First-principles data

According to HLE17, Sc2InN3 in I4/mmm (+2.25% biaxial strain in the (001) plane, other dimensions held) has a calculated band gap of 0.99 eV.
At the MACE-MPA-0 (machine-learned potential) level, RbZnSbI6 in P312 shows a G_H of 2.93 GPa, a modulus of elasticity (Hill average) of 7.91 GPa, an elastic stiffness c11 of 19.61 GPa, an elastic stiffness c12 of 10.40 GPa, an elastic stiffness c13 of 5.72 GPa and an elastic stiffness c33 of 7.45 GPa.